Computed values

| formula | theory | remark | result |
|---|---|---|---|
| V diffusion along the [1-210] symmetric tilt boundary with a (10-12) boundary plane in hcp Ru | RPBE | the same calculation in r2SCAN missed its lab check | Ea along [1-210], with any defect formation energy included 3.63 eV; Ea along [10-1-1], with any defect formation energy included 3.88 eV |
| Ag diffusion along the Σ17 (410)[001] symmetric tilt grain boundary in fcc Cu | DFT (r2SCAN) | this method missed its lab check | Ea along [1-40], with any defect formation energy included 2.11 eV |
| Ru diffusion along the Σ5 (001) twist grain boundary in fcc Ir | DFT (r2SCAN) | this method missed its lab check | Ea along [310], with any defect formation energy included 2.74 eV; Ea along [-130], with any defect formation energy included 2.76 eV |